* Al5Mo (No. 167), randomly distributed substitutional Al on Mo sites, 6.2 per 100 lattice sites, or 38% of the Mo sites: DFT (PBEsol) root-mean-square displacement of the atoms from their lattice sites 0.06 Å, largest principal strain against the perfect crystal at equal volume (in any cell, uncertain by up to 2 points) 1.9 %
* layered hexagonal (held flat) Al0.67Sc0.33N with O on 6.25% of the anion sites and compensating vacancies on 2.08% of the cation sites, stress-free, one quasi-random Al31Sc16N45O3 cell: HSE06 on r2SCAN+rVV10 geometries (remark: not checked against measurements) energy relative to the wurtzite phase 87.1 meV per formula unit
* H interstitial in an amorphous In-Zn mixed oxide (In:Zn = 1:2 by moles of metal), Fermi level at the conduction band minimum, against ½H2: HISS (remark: a learned potential made the glass; not checked against measurements; some of its traps are shallow in r2SCAN, and may ionise in a larger cell) standard deviation over sites of the formation energy (charge -1) 0.46 eV, standard deviation over sites of the formation energy (charge -1, counting only the hydride at -1) 0.41 eV
* gaseous As(SH)2, name: bis(sulfanyl)arsenic: ωB97X-D3(BJ) As-S distance (center to ligand) 2.210 Å, S-As-S angle 93 degrees
* the reaction Ti(CH3)2* + H* → Ti(CH3)* + CH4* on Si-terminated TiSi(210) (axes b < c < a): harmonic transition-state theory on rev-vdW-DF2 (remark: this method missed its lab check on barriers; the saddle is only one stage's, and another may be higher; a lower minimum lies just before the saddle; DFT didn't follow the whole path) log10 of the forward rate constant in s⁻¹ (200 °C, per site at unit coverages) 5.3, log10 of the forward rate constant in s⁻¹ (300 °C, per site at unit coverages) 6.7, log10 of the forward rate constant in s⁻¹ (400 °C, per site at unit coverages) 7.6
* NHN(ads) → N2(ads) + H(ads) on the Mo(321) surface: RPBE//rev-vdW-DF2 activation barrier from the adsorbed reactant 0.68 eV
* vapor-phase oxidative addition (OA) step Pt(CH3)2(CO)2 + HCl → PtH(CH3)2Cl(CO)2: ωB97X-D3(BJ) (remark: the path may end in a higher isomer of the product) reaction entropy at 298 K and 1 bar -142.7 J/(mol K), zero-point contribution to the reaction enthalpy 12.3 kJ/mol
* Cl interstitial in an amorphous In-Zn mixed oxide (In:Zn = 1:3 by moles of metal), at a site where it rests at charge -1 as a chloride ion, with Cl bonded to Zn at 2.23 Å, Zn at 2.63 Å, Fermi level at the conduction band minimum, against ½Cl2: HSE06 hybrid DFT (remark: a learned potential made the glass; not checked against measurements; one site in one model) formation energy (charge -1) -0.17 eV
* wurtzite AlN (No. 186), Al-site W (W_Al), charge +3, no free-carrier scattering, 1e20 defects/cm³, averaged over directions: r2SCAN + T-matrix and Boltzmann transport (remark: this method missed its lab check on dopants that give free carriers; the defect's scattering is probably a little low) lattice thermal conductivity at 300 K (free paths limited by boundaries to 20 nm) 24.1 W/(m K), lattice thermal conductivity at 300 K (free paths limited by boundaries to 100 nm) 42.2 W/(m K), lattice thermal conductivity at 300 K (free paths limited by boundaries to 1000 nm) 58.0 W/(m K)
* the transition state for diffusion of H into the stepped Ir(211) surface, the most weakly bound atom of an adsorbed layer of 9.6 H atoms/nm² (7 per cell), with the others left on the surface, between its most stable site on the surface and that up to 2.15 Å deep: rev-vdW-DF2 height of H above the clean surface's top atoms -1.43 Å, distance from H to the nearest Ir 1.71 Å, distance from H to the nearest other H of the layer 2.66 Å, Bader charge of H -0.10 e
* gas-phase dissociative ionization e⁻ + AlH2(SiMe3) → AlH(SiMe3)⁺ + H + 2 e⁻: CCSD(T)//ωB97X-D3(BJ) (remark: not checked against measurements) thermochemical threshold energy at 0 K 9.55 eV
* outward diffusion of O at the Si-terminated CoSi2(111) surface, 2.0 O atoms/nm², from its most stable site 2.58 to 5.16 Å deep to that up to 2.58 Å deep: RPBE on rescaled rev-vdW-DF2 geometries (remark: not checked against measurements; the thin clean slab is slightly more stable with its upper planes slid) overall barrier (without zero-point energy) 0.90 eV